{"formula": "amorphous HfO2 with 6.7 OH per nm²", "case": "reaction O-H* + Ru(EtCp)2 → O-Ru(EtCp)* + EtCpH (Ru(EtCp)2 = bis(ethylcyclopentadienyl)ruthenium) at a full inhibitor layer of butanethiol (bound by BuSH + OH* → C4H9S* + H2O; 3.3 per nm²), less one molecule per cell,, 1.19 nm² cell, gas at 10 Pa", "xc": "transition-state theory on optB88-vdW//r²SCAN+rVV10", "remark": "not checked against measurements; a lower path may exist; one patch of a glass that a learned potential made; with estimated vibrations", "Arrhenius activation energy at 250 °C, relative to the adsorbed state [eV]": 2.11, "log10 of the surface reaction rate constant relative to the adsorbed state, k in s⁻¹, T = 250 °C": -7.8, "log10 of the rate constant of the reverse reaction in s⁻¹ at 250 °C": 4.6, "log₁₀ of the forward reaction rate per surface site (s⁻¹) at 250 °C, back reaction ignored": -10.2}
{"formula": "methylated amorphous SiO2 (a model of SiOCH), with 2.8 Si-CH3 and 1.4 OH per nm²", "case": "reaction Ru(dmbd)(CO)3 → Ru(dmbd)(CO)2* + CO (Ru(dmbd)(CO)3 = tricarbonyl(2,3-dimethylbutadiene)ruthenium) at a full inhibitor layer of (dimethylamino)trimethylsilane (bound by SiMe3(NMe2) + H* → SiC3H9* + C2H7N; 0.7 per nm²), 1.45 nm² cell, gas at 10 Pa", "xc": "transition-state theory on optB88-vdW//r²SCAN+rVV10", "remark": "not checked against measurements; from a constrained structure, not a true saddle; one patch of a glass that a learned potential made; the slab may have a lower form; with estimated vibrations", "Arrhenius activation energy at 250 °C, relative to the adsorbed state [eV]": 1.81, "log10 of the surface reaction rate constant relative to the adsorbed state, k in s⁻¹, T = 250 °C": -4.5, "log10 of the reaction probability per surface collision at 250 °C": -16.4}
{"formula": "4H-SiC(0001), with one OH on each top Si atom", "case": "reaction O-H* + HfCl4 → O-HfCl3* + HCl, 0.98 nm² cell, gas at 10 Pa", "xc": "transition-state theory on rev-vdW-DF2//r²SCAN+rVV10", "remark": "this method missed its lab check on sticking probabilities; an unconfirmed saddle; on the hexagonally stacked one of this polytype's two terraces; with estimated vibrations", "Arrhenius activation energy at 250 °C, relative to the adsorbed state [eV]": 0.31, "log10 of the surface reaction rate constant relative to the adsorbed state, k in s⁻¹, T = 250 °C": 10.9, "log10 of the rate constant of the reverse reaction in s⁻¹ at 250 °C": 5.4, "log10 of the reaction probability per surface collision at 250 °C": -0.1}
{"formula": "clean TiN(100) surface", "case": "reaction MoO2Cl2 → MoO2Cl* + Cl* at a full inhibitor layer of trichloro(propyl)silane (bound by Si(nPr)Cl3 → SiC3H7Cl2* + Cl*; 1.7 per nm²), less one molecule per cell,, 10 Pa gas pressure, 1.78 nm² cell", "xc": "transition-state theory on optB88-vdW//r²SCAN+rVV10", "remark": "not checked against measurements; its electronic state is in doubt; with estimated vibrations", "Arrhenius activation energy at 400 °C, relative to the adsorbed state [eV]": 1.11, "log10 of the surface reaction rate constant relative to the adsorbed state, k in s⁻¹, T = 400 °C": 4.9, "log10 of the rate constant of the reverse reaction in s⁻¹ at 400 °C": 11.0, "log₁₀ of the forward reaction rate per surface site (s⁻¹) at 400 °C, back reaction ignored": 4.1}
{"formula": "bare W(110)", "case": "reaction Mo(CO)6 → Mo(CO)5* + CO* at a full inhibitor layer of trichloro(propyl)silane (bound by Si(nPr)Cl3 → SiC3H7* + 3 Cl*; 1.3 per nm²), 1.48 nm² cell, gas at 10 Pa", "xc": "transition-state theory on r²SCAN+rVV10", "remark": "not checked against measurements; an unconfirmed saddle; the inhibitors move aside, over an unknown barrier; with estimated vibrations", "Arrhenius activation energy at 250 °C, relative to the adsorbed state [eV]": 0.45, "lg(A/s⁻¹) for the forward reaction of the adsorbed reactant, T = 250 °C": 13.1, "log10 of the surface reaction rate constant relative to the adsorbed state, k in s⁻¹, T = 250 °C": 8.8, "log10 of the rate constant of the reverse reaction in s⁻¹ at 250 °C": 6.9, "log₁₀ of the forward reaction rate per surface site (s⁻¹) at 250 °C, back reaction ignored": 4.2}
{"formula": "beta-Si₃N₄ (0001) with 6.0 OH and 6.0 NH groups per nm²", "case": "reaction O-H* + Mo(MeCp)(CO)2(NO) → O-Mo(CO)2(NO)* + MeCpH (Mo(MeCp)(CO)2(NO) = dicarbonyl(methylcyclopentadienyl)(nitrosyl)molybdenum), 10 Pa gas pressure, 1.50 nm² cell", "xc": "transition-state theory on rev-vdW-DF2//r²SCAN+rVV10", "remark": "this method missed its lab check on sticking probabilities; a higher saddle may lie on the way; an unconfirmed saddle; the slab has a lower form", "Arrhenius activation energy at 250 °C, relative to the adsorbed state [eV]": 1.44, "log10 of the surface reaction rate constant relative to the adsorbed state, k in s⁻¹, T = 250 °C": -1.7, "log10 of the reaction probability per surface collision at 250 °C": -14.4}
{"formula": "pristine Ru(0001)", "case": "reaction HfI4 → HfI3* + I* at a full inhibitor layer of pyridine (bound by pyridine → pyridine*; 2.5 per nm²), less one molecule per cell,, 10 Pa gas pressure, 1.57 nm² cell", "xc": "transition-state theory on rev-vdW-DF2//r²SCAN+rVV10", "remark": "not checked against measurements; other bonds change too; the inhibitors move aside, over an unknown barrier; with estimated vibrations", "Arrhenius activation energy at 250 °C, relative to the adsorbed state [eV]": 0.22, "log10 of the surface reaction rate constant relative to the adsorbed state, k in s⁻¹, T = 250 °C": 11.0, "log10 of the rate constant of the reverse reaction in s⁻¹ at 250 °C": 11.7, "log₁₀ of the forward reaction rate per surface site (s⁻¹) at 250 °C, back reaction ignored": 3.9}
{"formula": "pristine Mo(110)", "case": "reaction Hf(NMe2)4 → C8H23HfN4* + H* (by C-H scission; Hf(NMe2)4 = tetrakis(dimethylamido)hafnium) at a full inhibitor layer of trimethoxy(propyl)silane (bound by Si(nPr)(OMe)3 → SiC5H13O2* + CH2O* + ½ H2; 2.0 per nm²), less one molecule per cell,, 10 Pa gas pressure, 1.54 nm² cell", "xc": "transition-state theory on r²SCAN+rVV10", "remark": "not checked against measurements; with estimated vibrations", "Arrhenius activation energy at 250 °C, relative to the adsorbed state [eV]": 0.30, "lg(A/s⁻¹) for the forward reaction of the adsorbed reactant, T = 250 °C": 13.1, "log10 of the surface reaction rate constant relative to the adsorbed state, k in s⁻¹, T = 250 °C": 10.2, "log10 of the rate constant of the reverse reaction in s⁻¹ at 250 °C": 2.1, "log10 of the reaction probability per surface collision at 250 °C": -2.9}